When Ir on Ti's site in TiSi2 (Fddd) (rich limits set by the pure elements or spontaneous vacancies, ignoring other compounds) is calculated with RPBE on r2SCAN geometries (remark: not checked against measurements), the solution energy of Ir under Ti-rich conditions, relative to bulk Ir is 0.68 eV and the solution energy of Ir under Si-rich conditions, relative to bulk Ir is -0.87 eV.
We ran r2SCAN+rVV10 on one Kr atom in HfAl$_{2}$O$_{5}$ glass (most stable location in one simulation box, center-to-nearest-atom distance in undisturbed glass: 0.84 Å, shortest contact: Kr···O 2.70 Å) (remark: not checked against measurements; a learned potential made the glass; bonds of the glass change) and found that its incorporation energy E$_{inc}$ (free-gas reference, negative means bound) is 1.42 eV and its ΔZPE of dissolution is 0.03 eV.
When an interstitial Pt atom in molybdenum mononitride (Pnma) is calculated with optB86b-vdW on r2SCAN geometries (remark: not checked against measurements; the perfect host can distort, which makes this less sure; it pushes an atom of N off its site), the solution energy of Pt relative to bulk Pt is 7.73 eV.
When a Ga atom occupying a Si lattice site in niobium disilicide (P6$_{2}$22) is calculated with PBEsol on r2SCAN geometries (remark: not checked against measurements), the solution energy of Ga relative to bulk Ga and bulk Si is 0.52 eV.
When an interstitial Os atom in niobium diboride (P6/mmm) is calculated with DFT (r2SCAN) (remark: not checked against measurements; the ideal crystal is unstable in this method; it pushes an atom of B off its site), the solution energy of Os relative to bulk Os is 7.36 eV.
When Sb on Sc's site in Al3Sc (Pm-3m) is calculated with DFT (r2SCAN) (remark: not checked against measurements), the solution energy of Sb relative to bulk Sb and bulk Sc is 4.44 eV.
When interstitial Au in ZrC (Fm-3m) is calculated with RPBE on r2SCAN geometries (remark: not checked against measurements; it pushes an atom of C off its site), the solution energy of Au relative to bulk Au is 6.40 eV.
We ran optB86b-vdW on r2SCAN geometries on a Sc atom occupying a Si lattice site in cobalt disilicide (Fm-3m) (chemical potentials bounded by the elemental phases or spontaneous vacancy formation, competing compounds not considered) (remark: not checked against measurements) and found that its solution energy of Sc under Co-rich conditions, relative to bulk Sc is -0.32 eV and its solution energy of Sc under Si-rich conditions, relative to bulk Sc is 0.35 eV.
When an interstitial Mg atom in titanium diboride (P6/mmm) is calculated with RPBE on r2SCAN geometries (remark: not checked against measurements; may not be converged with the cell's size; it pushes an atom of B off its site), the solution energy of Mg relative to bulk Mg is 11.50 eV.
When a substitutional Li dopant in metallic silver (Fm-3m) is calculated with PBEsol on r2SCAN geometries (remark: not checked against measurements), the solution energy of Li relative to bulk Li is -0.55 eV.
We ran rev-vdW-DF2 on r2SCAN+rVV10 geometries on one Ar atom in Y$_{2}$O$_{3}$ glass (most stable location in one simulation box, center-to-nearest-atom distance in undisturbed glass: 2.04 Å, shortest contact: Ar···O 2.91 Å) (remark: not checked against measurements; a learned potential made the glass; bonds of the glass change) and found that its incorporation energy E$_{inc}$ (free-gas reference, negative means bound) is 0.50 eV.
We ran DFT (r2SCAN) on a Zn atom occupying a N lattice site in tantalum(III) nitride (P-62m) (remark: not checked against measurements; may not be converged with the cell's size) and found that its solution energy of Zn relative to bulk Zn and N$_{2}$ is 8.17 eV.
We ran DD-PBE0 on r2SCAN geometries on an excess W atom in non-crystalline Si$_{4}$O$_{5}$N$_{2}$ (q = +2 e, Fermi level in mid-gap, arithmetic mean over the global-minimum sites of the cells) (remark: not checked against measurements; a learned potential made the glass) and found that its E$_{sol}$ vs. isolated W atom is -2.07 eV.
When B at a vacancy trap site in elemental tantalum (Im-3m) (B neighboring 9 Ta, incl. vacancy formation, μ_B from B$_{2}$H$_{6}$ with H$_{2}$ as product) is calculated with RPBE on rescaled r2SCAN geometries (remark: not checked against measurements), the energy of solution ΔE$_{sol}$ (ZPE not included) is 1.97 eV and the zero-point-corrected dissolution energy (zero-point term from r²SCAN) is 1.58 eV.
We ran PBEsol on r2SCAN geometries on a Cd atom occupying an Al lattice site in OsAl (Pm-3m) (remark: not checked against measurements) and found that its solution energy of Cd relative to bulk Cd and bulk Al is 3.22 eV.
We ran RPBE on r2SCAN geometries on a Cd atom occupying a Ru lattice site in ruthenium monosilicide (Pm-3m) (remark: not checked against measurements; may not be converged with the cell's size) and found that its solution energy of Cd relative to bulk Cd and bulk Ru is 4.68 eV.